Computed values

Hf<sub>2</sub>Ru<sub>5</sub>AlB<sub>2</sub> (P4/mbm) was studied in r²SCAN, where its mean net atomic charge of Hf from Bader analysis equals 1.74 e, its mean net atomic charge of Ru from Bader analysis equals -0.92 e, its mean net atomic charge of Al from Bader analysis equals 1.84 e and its mean net atomic charge of B from Bader analysis equals -0.35 e.